Calculated properties

compound & case & theory & remark & result \\
\hline
Ge dangling bond with three Ge back-bonds in the near-interface region of Ge(001) covered by GeO2 & 0.9 Å into the Ge from interface 1, total charge 0, reaction: among the atoms of Ge• + NH3, a step that breaks Ge-Ge and N-H and forms Ge-H and Ge-N & HSE06 + transition-state theory with a kT/h prefactor & one path at one site in one model; a more direct path may be much lower; an end point may not be fully relaxed; may include a change elsewhere in the stack; more than one step, with one saddle converged; not checked against measurements & log10 of the zero-point-energy-corrected forward reaction frequency in Hz (s⁻¹) at 125 °C -14.7; log10 of the zero-point-energy-corrected forward reaction frequency in Hz (s⁻¹) at 400 °C -3.2 \\
O vacancy near the interface of HfO2/SiO2 on the Si(110) substrate & 0.5 Å into the amorphous SiO2 from interface 1, the upper (110) face of Si against SiO2, total charge 0, reaction: Si-Si + HF → Si-F + H-Si & HISS + transition-state theory with a kT/h prefactor & one path at one site in one model; not checked against measurements & log10 of the zero-point-energy-corrected forward reaction frequency in Hz (s⁻¹) at 125 °C 10.0; log10 of the zero-point-energy-corrected forward reaction frequency in Hz (s⁻¹) at 400 °C 11.4; log10 of the backward rate constant in s⁻¹, including ZPE correction, at 125 °C -21.5; log10 of the backward rate constant in s⁻¹, including ZPE correction, at 400 °C -7.2 \\
Si_3≡C• defect near the interface of SiO2 on the polar faces of 4H-SiC & 0.8 Å into the 4H-SiC from interface 2, the C face, (000-1), of 4H-SiC against SiO2, total charge 0, reaction: C-H → bare C + H in a nearby bond & RPBE + transition-state theory with a kT/h prefactor & one path at one site in one model; the same calculation in HSE06 missed its lab check & log10 of the zero-point-energy-corrected forward reaction frequency in Hz (s⁻¹) at 125 °C -30.1; log10 of the zero-point-energy-corrected forward reaction frequency in Hz (s⁻¹) at 400 °C -12.3 \\
an O vacancy near the interface of amorphous HfO2 on amorphous SiO2 & 2.9 Å into the amorphous HfO2 from interface 2, total charge +1, reaction: H in the O vacancy → the vacancy + H on a nearby anion & HSE06 + transition-state theory with a kT/h prefactor & one path at one site in one model; not checked against measurements & log10 of the zero-point-energy-corrected forward reaction frequency in Hz (s⁻¹) at 125 °C -28.5; log10 of the zero-point-energy-corrected forward reaction frequency in Hz (s⁻¹) at 400 °C -11.3 \\
near-interfacial oxygen vacancy in the SiO2/Si(001) system & 0.0 Å into the Si from interface 1, total charge 0, reaction: Si-Si + NH3 → Si-NH2 + H-Si & HISS + transition-state theory with a kT/h prefactor & one path at one site in one model; the bonds that change differ from those named; may include a change elsewhere in the stack; more than one step, with one saddle converged; not checked against measurements & log10 of the zero-point-energy-corrected forward reaction frequency in Hz (s⁻¹) at 125 °C -10.8; log10 of the zero-point-energy-corrected forward reaction frequency in Hz (s⁻¹) at 400 °C -0.9; log10 of the backward rate constant in s⁻¹, including ZPE correction, at 125 °C -5.9; log10 of the backward rate constant in s⁻¹, including ZPE correction, at 400 °C 2.0 \\